- one Mn atom on a free-standing octahedral (1T) PtSe2 monolayer missing one Se atom from the upper face and a nearest Se atom from the lower face: rev-vdW-DF2 on r2SCAN+rVV10 geometries (remark: not checked against measurements; leaving the opening costs more) out-of-plane migration barrier through the layer from the landing site 0.65 eV
- one Sb atom on free-standing graphene with a trivacancy: r2SCAN+rVV10 (remark: not checked against measurements; leaving the opening costs more) out-of-plane migration barrier through the layer from the landing site 1.67 eV
- one Ru adatom on freestanding monolayer h-BN with a ring vacancy of six atoms whose 6 edge atoms each bear one H: HSE06+rVV10 on r2SCAN+rVV10 geometries (remark: not checked against measurements; a lower site may be missing; the atom pulls one of the sheet's from its place; a trap on the path costs more to leave; leaving the opening costs more) out-of-plane migration barrier through the layer from the landing site 0.43 eV
- one Pt atom on a free-standing octahedral (1T) HfS2 monolayer missing one S atom from the upper face and a nearest S atom from the lower face: rev-vdW-DF2 on r2SCAN+rVV10 geometries (remark: not checked against measurements; leaving the opening costs more) out-of-plane migration barrier through the layer from the landing site 1.41 eV
- one Mo atom on free-standing monolayer graphene with a pore from four removed atoms (one C and its three nearest neighbours) edged by 6 atoms each bearing one H: r2SCAN+rVV10 (remark: not checked against measurements; may not be converged; leaving the opening costs more) out-of-plane migration barrier through the layer from the landing site 0.31 eV
- Zn single atom on suspended monolayer h-BN containing a four-atom vacancy cluster (B + 3 nearest neighbours): RPBE on r2SCAN+rVV10 geometries (remark: not checked against measurements) out-of-plane migration barrier through the layer from the landing site 2.49 eV
- one Sr atom on a free-standing octahedral (1T) SnS2 monolayer missing one S atom from the upper face and a nearest S atom from the lower face: HSE06+rVV10 on r2SCAN+rVV10 geometries (remark: not checked against measurements; may not be converged; a trap on the path costs more to leave) out-of-plane migration barrier through the layer from the landing site 2.26 eV
- one Co atom on free-standing monolayer h-BN with a divacancy: rev-vdW-DF2 on r2SCAN+rVV10 geometries (remark: not checked against measurements; leaving the opening costs more) out-of-plane migration barrier through the layer from the landing site 0.24 eV